Simulation summary

Cu (Fm3̄m, No. 225), vacancy-mediated jump of one Ni solute atom into an adjacent vacant Cu site, 2.53 Å jump with fractional vector 0, 0.5, 0.5; RPBE (remark: not checked against measurements); energy barrier Eb 0.89 eV
gaseous IrO2(OH)2⁻, singlet, anion of: dihydroxodioxoiridium; r²SCAN-D4//ωB97X-D3(BJ); ΔE_elec(triplet − singlet) 0.09 eV
unsupported w-AlN(0001) film (P6_3mc, 3 cation layers), bare, faces named by its polarization as cut; r²SCAN+rVV10 (remark: not checked against measurements; the film left that phase as it relaxed, and what it became depends on the search); effective coordination number in cation layer 1, counted from the positively polarized surface 3.4; effective coordination number in cation layer 2, counted from the positively polarized surface 3.4; effective coordination number in cation layer 3, counted from the positively polarized surface 3.4
gas-phase reaction Ru(tmm)(CO)2 + HOSiH2OSiH2OH → RuH(OSiH2OSiH2OH)(tmm)(CO)2, second reactant: a molecular model of a pair of neighbouring silanols; surface modeled: silica; tmm: trimethylenemethane; PBE0-D3(BJ)//ωB97X-D3(BJ) (remark: not checked against measurements; the saddle lies below the product; a proton relay through the neighboring OH wasn't searched, and can be far lower); ΔH‡(298 K) relative to separated reactants on the singlet surface 66.8 kJ mol⁻¹